DFT results

compound & space group & case & functional & result \\
\hline
rhombohedral ordered Sc$_{0.5}$In$_{0.5}$N & R$\bar{3}$m, rhombohedral & +1% biaxial strain parallel to (11$\bar{2}$0) & HSE06+SOC & calculated energy band gap 2.99 eV \\
Sn$_{3}$Se$_{4}$S$_{2}$ & - & two-dimensional crystal, uniaxial strain of +1% in the sheet plane, transverse to the shortest primitive vector & DFT (PBEsol) & electron affinity 5.29 eV \\
cubic Li$_{2}$AgTl & Fm$\bar{3}$m, cubic & - & PET-OMat-S (machine-learned potential) & arithmetic mean of the Voigt and Reuss shear moduli 13.16 GPa; Hill-averaged Young's modulus 35.05 GPa; elastic stiffness constant C$_{11}$ 40.16 GPa; elastic stiffness constant C$_{12}$ 32.07 GPa; elastic stiffness constant C$_{44}$ 27.37 GPa; Poisson's ratio ν$_{H}$ in the Hill approximation 0.332 \\
monoclinic HfTiIr$_{2}$Si$_{4}$ & Pm, monoclinic & under 1.5 GPa & DFT (PBE) & N(E) within ~0.2 eV of E$_{F}$ 0.542 states/eV per atom \\